Calculations on ScMg2Pd (space group F-43m) with DFT (r2SCAN) yield an ε_2 at 0.5 eV excluding the intraband (Drude) term of 36, an ε_2 at 0.75 eV excluding the intraband (Drude) term of 48, an ε_2 at 1 eV excluding the intraband (Drude) term of 36, an ε_2 at 1.25 eV excluding the intraband (Drude) term of 18, an ε_2 at 1.5 eV excluding the intraband (Drude) term of 11 and an ε_2 at 2 eV excluding the intraband (Drude) term of 13. With DFT (r2SCAN), we obtain for ScZn17Al (space group R3m) an ε_2 at 0.5 eV excluding the intraband (Drude) term of 143, an ε_2 at 0.75 eV excluding the intraband (Drude) term of 104, an ε_2 at 1 eV excluding the intraband (Drude) term of 73, an ε_2 at 1.25 eV excluding the intraband (Drude) term of 44, an ε_2 at 1.5 eV excluding the intraband (Drude) term of 43 and an ε_2 at 2 eV excluding the intraband (Drude) term of 37. With DFT (r2SCAN), we obtain for BaCuAgAs2 (space group I-4m2) an ε_2 at 3 eV excluding the intraband (Drude) term of 8.1 and an ε_2 at 5 eV excluding the intraband (Drude) term of 7.3. With DFT (r2SCAN), we obtain for La6MgCo2 (space group C2/m) an ε_2 at 0.5 eV excluding the intraband (Drude) term of 92, an ε_2 at 0.75 eV excluding the intraband (Drude) term of 58, an ε_2 at 1 eV excluding the intraband (Drude) term of 44, an ε_2 at 1.25 eV excluding the intraband (Drude) term of 33, an ε_2 at 1.5 eV excluding the intraband (Drude) term of 26 and an ε_2 at 2 eV excluding the intraband (Drude) term of 24. Calculations on Ca2LaAg2Sn2 (space group R-3m) with DFT (r2SCAN) yield an ε_2 at 0.5 eV excluding the intraband (Drude) term of 15, an ε_2 at 0.75 eV excluding the intraband (Drude) term of 9.8, an ε_2 at 1 eV excluding the intraband (Drude) term of 11, an ε_2 at 1.25 eV excluding the intraband (Drude) term of 18, an ε_2 at 1.5 eV excluding the intraband (Drude) term of 21 and an ε_2 at 2 eV excluding the intraband (Drude) term of 17. With DFT (r2SCAN), we obtain for Zr2Ti (space group Cmcm) an ε_2 at 3 eV excluding the intraband (Drude) term of 16 and an ε_2 at 5 eV excluding the intraband (Drude) term of 8.2. Calculations on MoCrMnGa (space group F-43m) with DFT (r2SCAN) yield an ε_2 at 3 eV excluding the intraband (Drude) term of 23 and an ε_2 at 5 eV excluding the intraband (Drude) term of 10. Calculations on Sc2OsIr (space group Fm-3m) with DFT (r2SCAN) yield an ε_2 at 3 eV excluding the intraband (Drude) term of 13 and an ε_2 at 5 eV excluding the intraband (Drude) term of 16. With DFT (r2SCAN), we obtain for LaAu3Si (space group I4mm) an ε_2 at 3 eV excluding the intraband (Drude) term of 7.4 and an ε_2 at 5 eV excluding the intraband (Drude) term of 7.9. Calculations on Sc2GaAlC (space group P4/mmm) with DFT (r2SCAN) yield an ε_2 at 0.5 eV excluding the intraband (Drude) term of 27, an ε_2 at 0.75 eV excluding the intraband (Drude) term of 32, an ε_2 at 1 eV excluding the intraband (Drude) term of 43, an ε_2 at 1.25 eV excluding the intraband (Drude) term of 33, an ε_2 at 1.5 eV excluding the intraband (Drude) term of 24 and an ε_2 at 2 eV excluding the intraband (Drude) term of 21. With DFT (r2SCAN), we obtain for Sc4IrAu3 (space group P4/mmm) an ε_2 at 0.5 eV excluding the intraband (Drude) term of 39, an ε_2 at 0.75 eV excluding the intraband (Drude) term of 20, an ε_2 at 1 eV excluding the intraband (Drude) term of 14, an ε_2 at 1.25 eV excluding the intraband (Drude) term of 9.8, an ε_2 at 1.5 eV excluding the intraband (Drude) term of 8.4 and an ε_2 at 2 eV excluding the intraband (Drude) term of 5.6. Calculations on ScMgRu4Ga2 (space group P4/mmm) with DFT (r2SCAN) yield an ε_2 at 0.5 eV excluding the intraband (Drude) term of 112, an ε_2 at 0.75 eV excluding the intraband (Drude) term of 49, an ε_2 at 1 eV excluding the intraband (Drude) term of 25, an ε_2 at 1.25 eV excluding the intraband (Drude) term of 16, an ε_2 at 1.5 eV excluding the intraband (Drude) term of 10 and an ε_2 at 2 eV excluding the intraband (Drude) term of 7.0. Calculations on Sc4AsTe2Se (space group P2/m) with DFT (r2SCAN) yield an ε_2 at 0.5 eV excluding the intraband (Drude) term of 36, an ε_2 at 0.75 eV excluding the intraband (Drude) term of 8.8, an ε_2 at 1 eV excluding the intraband (Drude) term of 5.6, an ε_2 at 1.25 eV excluding the intraband (Drude) term of 11, an ε_2 at 1.5 eV excluding the intraband (Drude) term of 13 and an ε_2 at 2 eV excluding the intraband (Drude) term of 6.5. Calculations on Ba2Mg3GaGe4 (space group P-4m2) with DFT (r2SCAN) yield an ε_2 at 3 eV excluding the intraband (Drude) term of 19 and an ε_2 at 5 eV excluding the intraband (Drude) term of 6.3. With DFT (r2SCAN), we obtain for Sc2Cu3Ga (space group R-3m) an ε_2 at 3 eV excluding the intraband (Drude) term of 9.2 and an ε_2 at 5 eV excluding the intraband (Drude) term of 9.7. With DFT (r2SCAN), we obtain for CaAuGa (space group Imm2) an ε_2 at 0.5 eV excluding the intraband (Drude) term of 36, an ε_2 at 0.75 eV excluding the intraband (Drude) term of 19, an ε_2 at 1 eV excluding the intraband (Drude) term of 20, an ε_2 at 1.25 eV excluding the intraband (Drude) term of 32, an ε_2 at 1.5 eV excluding the intraband (Drude) term of 27 and an ε_2 at 2 eV excluding the intraband (Drude) term of 19. Calculations on A15 W3Si (space group Pm-3n) with DFT (r2SCAN) yield an ε_2 at 3 eV excluding the intraband (Drude) term of 24 and an ε_2 at 5 eV excluding the intraband (Drude) term of 15. Calculations on Y8SiP3Te4 (space group R-3m) with r²SCAN+rVV10 yield an ε_2 at 0.5 eV excluding the intraband (Drude) term of 1.2, an ε_2 at 0.75 eV excluding the intraband (Drude) term of 0.68, an ε_2 at 1 eV excluding the intraband (Drude) term of 0.86, an ε_2 at 1.25 eV excluding the intraband (Drude) term of 0.79, an ε_2 at 1.5 eV excluding the intraband (Drude) term of 4.1 and an ε_2 at 2 eV excluding the intraband (Drude) term of 7.2. Calculations on Ba5SrZn4 (space group P4/mmm) with DFT (r2SCAN) yield an ε_2 at 0.5 eV excluding the intraband (Drude) term of 67, an ε_2 at 0.75 eV excluding the intraband (Drude) term of 37, an ε_2 at 1 eV excluding the intraband (Drude) term of 27, an ε_2 at 1.25 eV excluding the intraband (Drude) term of 19, an ε_2 at 1.5 eV excluding the intraband (Drude) term of 13 and an ε_2 at 2 eV excluding the intraband (Drude) term of 10. With DFT (r2SCAN), we obtain for Ca2In3 (space group Fdd2) an ε_2 at 0.5 eV excluding the intraband (Drude) term of 70, an ε_2 at 0.75 eV excluding the intraband (Drude) term of 49, an ε_2 at 1 eV excluding the intraband (Drude) term of 45, an ε_2 at 1.25 eV excluding the intraband (Drude) term of 39, an ε_2 at 1.5 eV excluding the intraband (Drude) term of 33 and an ε_2 at 2 eV excluding the intraband (Drude) term of 19. With r²SCAN+rVV10, we obtain for NbNiS2 (space group P21/c) an ε_2 at 0.5 eV excluding the intraband (Drude) term of 18, an ε_2 at 0.75 eV excluding the intraband (Drude) term of 17, an ε_2 at 1 eV excluding the intraband (Drude) term of 19, an ε_2 at 1.25 eV excluding the intraband (Drude) term of 16, an ε_2 at 1.5 eV excluding the intraband (Drude) term of 17 and an ε_2 at 2 eV excluding the intraband (Drude) term of 11. Calculations on ScPdAg (space group Cmcm) with DFT (r2SCAN) yield an ε_2 at 0.5 eV excluding the intraband (Drude) term of 56, an ε_2 at 0.75 eV excluding the intraband (Drude) term of 45, an ε_2 at 1 eV excluding the intraband (Drude) term of 22, an ε_2 at 1.25 eV excluding the intraband (Drude) term of 21, an ε_2 at 1.5 eV excluding the intraband (Drude) term of 18 and an ε_2 at 2 eV excluding the intraband (Drude) term of 15. With DFT (r2SCAN), we obtain for Sc6GeAs3S2 (space group C2/m) an ε_2 at 3 eV excluding the intraband (Drude) term of 11 and an ε_2 at 5 eV excluding the intraband (Drude) term of 7.8. Calculations on Sc6NiRu (space group I4/mmm) with DFT (r2SCAN) yield an ε_2 at 3 eV excluding the intraband (Drude) term of 12 and an ε_2 at 5 eV excluding the intraband (Drude) term of 6.5. With DFT (r2SCAN), we obtain for Ti3Ni5 (space group P4/mmm) an ε_2 at 0.5 eV excluding the intraband (Drude) term of 65, an ε_2 at 0.75 eV excluding the intraband (Drude) term of 25, an ε_2 at 1 eV excluding the intraband (Drude) term of 15, an ε_2 at 1.25 eV excluding the intraband (Drude) term of 13, an ε_2 at 1.5 eV excluding the intraband (Drude) term of 14 and an ε_2 at 2 eV excluding the intraband (Drude) term of 22. Calculations on Hf2Rh4Pt2B (space group I4/mmm) with DFT (r2SCAN) yield an ε_2 at 3 eV excluding the intraband (Drude) term of 25 and an ε_2 at 5 eV excluding the intraband (Drude) term of 11. Calculations on BaPtZn2Ga (space group Imm2) with DFT (r2SCAN) yield an ε_2 at 0.5 eV excluding the intraband (Drude) term of 72, an ε_2 at 0.75 eV excluding the intraband (Drude) term of 50, an ε_2 at 1 eV excluding the intraband (Drude) term of 40, an ε_2 at 1.25 eV excluding the intraband (Drude) term of 33, an ε_2 at 1.5 eV excluding the intraband (Drude) term of 28 and an ε_2 at 2 eV excluding the intraband (Drude) term of 17. With DFT (r2SCAN), we obtain for SrCa2 (space group P4/nmm) an ε_2 at 3 eV excluding the intraband (Drude) term of 1.8 and an ε_2 at 5 eV excluding the intraband (Drude) term of 2.4. Calculations on Y2InGe (space group P2_1/m) with DFT (r2SCAN) yield an ε_2 at 3 eV excluding the intraband (Drude) term of 12 and an ε_2 at 5 eV excluding the intraband (Drude) term of 9.4. With DFT (r2SCAN), we obtain for Ti2PtP2 (space group P63/mmc) an ε_2 at 3 eV excluding the intraband (Drude) term of 10 and an ε_2 at 5 eV excluding the intraband (Drude) term of 8.8. Calculations on YbCrMnP2 (space group I-4m2) with DFT (r2SCAN) yield an ε_2 at 0.5 eV excluding the intraband (Drude) term of 30, an ε_2 at 0.75 eV excluding the intraband (Drude) term of 24, an ε_2 at 1 eV excluding the intraband (Drude) term of 19, an ε_2 at 1.25 eV excluding the intraband (Drude) term of 19, an ε_2 at 1.5 eV excluding the intraband (Drude) term of 18 and an ε_2 at 2 eV excluding the intraband (Drude) term of 13. With DFT (r2SCAN), we obtain for PtCu4Au5 (space group P4/mmm) an ε_2 at 0.5 eV excluding the intraband (Drude) term of 76, an ε_2 at 0.75 eV excluding the intraband (Drude) term of 23, an ε_2 at 1 eV excluding the intraband (Drude) term of 13, an ε_2 at 1.25 eV excluding the intraband (Drude) term of 10, an ε_2 at 1.5 eV excluding the intraband (Drude) term of 10 and an ε_2 at 2 eV excluding the intraband (Drude) term of 10.